DFT results

* N diffusion into the Ru(10$\bar{1}$1) surface, 4.5 N/nm² (3/cell), weakest-bound adatom, surface → subsurface (≤ 2.15 Å deep), most stable site of each, rest on the surface: BEEF-vdW on rescaled rev-vdW-DF2 geometries (remark: not checked against measurements) overall activation energy (no ZPE) 1.73 eV
* Ta(110) whose terrace holds 0.8 Cl atoms per nm², etch step *TaO + *Cl → TaOCl(g) (the Ta is an adatom, and takes Cl from the terrace), 1.23 nm^2 surface supercell: RPBE//r2SCAN+rVV10 (remark: not checked against measurements; its electronic state is in doubt; the open-shell product is less sure) overall energy barrier, desorption included (largest energy rise from any state to any later state) 4.57 eV
* m-HfO$_{2}$($\bar{1}$11) surface with mixed hydroxylation, 2.3 bridging and 2.3 terminal OH per nm², reaction O-H* + SiMe3(OMe) → O-SiMe3* + MeOH (first ligand exchange), periodic surface cell, 1.31 nm²: RPBE//r2SCAN+rVV10 (remark: r2SCAN+rVV10 missed its lab check on barriers; the barrier may be largely the molecule's release from another site; the path ends above the lowest product, and the step's own rise may be far lower; the saddle covers only part of the step) overall activation energy, largest rise from any state to a later one, with desorption included 1.45 eV
* hydroxylated monoclinic ZrO$_{2}$(001) surface bearing 7.5 bridging OH per nm², reaction O-H* + Ti(NMe2)4 → O-Ti(NMe2)3* + HNMe2 (first ligand exchange), slab area 1.07 nm² per cell: r2SCAN+rVV10 (remark: this method missed its lab check on barriers; no saddle was found; the barrier from the intact adsorbed state is unknown; the path ends above the lowest product, and the step's own rise may be far lower) overall activation energy (maximum energy increase from any state to any later state, including desorption) 0.46 eV
* α-cristobalite SiO$_{2}$(101) with 4.9 single Si-OH groups per nm², reaction O-H* + Mn(EtCp)2 → O-Mn(EtCp)* + EtCpH (first ligand exchange), periodic surface cell, 1.63 nm²: r2SCAN+rVV10 (remark: this method missed its lab check on barriers; a higher saddle may lie on the way; a spin crossing wasn't calculated; the path ends above the lowest product, and the step's own rise may be far lower) overall activation energy, largest rise from any state to a later one, with desorption included 1.12 eV
* outward H migration at ferromagnetic Ni(100), 1.8 H atoms/nm², from the most stable subsurface site within 2.15 Å of the surface to the most stable surface site: BEEF-vdW on rescaled rev-vdW-DF2 geometries (remark: the same calculation in rev-vdW-DF2 missed its lab check) overall activation energy (no ZPE) 0.31 eV
* outward diffusion of F at the Mo(111) surface, 1.9 F atoms/nm², from its most stable site 2.15 to 4.3 Å deep to that up to 2.15 Å deep: rev-vdW-DF2 (remark: not checked against measurements) overall activation energy (no ZPE) 0.35 eV, zero-point energy (ZPE) contribution to the activation barrier -0.02 eV, preexponential factor A at 300 °C 7.5e+12 s⁻¹